First-principles data

formula; system; theory; remark; minimum segregation energy over all sites, relative to an interstitial site in bulk Ir (negative if bound) [eV]
interfacial C in the Ir(111)/Si3N4(0001) coincidence interface (beta polymorph of Si3N4); one solute atom per 1.60 nm², with Si3N4 strained 3.2% and 3.2% to fit a 25:3 surface-cell match at 30° rotation; RPBE; "not checked against measurements; an idealized interface, with no sites tried inside the Si3N4; may include a gain of the host's own"; -2.85
interfacial C in the Ir(111)/N-TaN(0001) coincidence interface (N-terminated TaN, WC structure type); one solute atom per 1.02 nm², with TaN strained 2.7% and 2.7% to fit a 16:13 surface-cell match at 13.9° rotation; RPBE; "not checked against measurements; an idealized interface, with no sites tried inside the TaN"; -1.77